First-principles data

InGaSe2 (R3m)
functional: RS-DDH+SOC
calculated energy gap: 1.35 eV

N3 Nb1 Ta2 (P63/mmc)
functional: r²SCAN
density of states within about 0.4 eV of the Fermi energy: 0.257 states/eV per atom

Cu2 Hg1 Se2 Sn1 Te2 (Fmm2), +0.5% uniaxial strain parallel to [010]
functional: HSE06
remark: doubtful
calculated minimum direct band gap: 0.245 eV

I1 Sb1 Se1 (P63mc)
functional: rev-vdW-DF2
elastic tensor component C13: 10.14 GPa
elastic tensor component C33: 25.68 GPa
elastic tensor component C44: 8.38 GPa
Poisson's ratio from the Hill-averaged bulk and shear moduli: 0.271

Al1 As4 B3 Ga2 N2 (Cm)
functional: PBEsol
E_f: -0.12 eV atom⁻¹

Hf3 In1 Mn2 (Cmmm), lattice parameters set to Hf3Ti2In values
functional: r²SCAN
magnetization M: 0.91 μ_B/atom

rock salt GaN (Fm-3m)
functional: LDA
energy difference ΔE with respect to the wurtzite phase: 354.1 meV/atom

CsAgCaTe2 (I-4m2)
functional: r²SCAN
E_f: -1.20 eV atom⁻¹

Ba1 Se2 Te1 (P4mm)
functional: PET-OMAD-S (machine-learned potential)
elastic tensor component C44: 12.23 GPa
Poisson's ratio from the Hill-averaged bulk and shear moduli: 0.290
v_L (polycrystal): 3.240 km s⁻¹
shear sound speed (polycrystalline): 1.763 km s⁻¹
θ_D from the mean sound velocity: 188.1 K

Cs6 O1 Te2 (P-3m1)
functional: MACE-MPA-0 (machine-learned potential)
elastic tensor component C44: 3.37 GPa
Poisson's ratio from the Hill-averaged bulk and shear moduli: 0.307
v_L (polycrystal): 2.033 km s⁻¹
shear sound speed (polycrystalline): 1.073 km s⁻¹
θ_D from the mean sound velocity: 100.8 K

NaAuCdSiS2Se2 (P1), on the lattice of NaAgCdSiS2Se2
functional: HSE06
calculated energy gap: 2.10 eV

Ba1 Bi1 Se3 (Imma)
functional: PBEsol
B_0: 45 GPa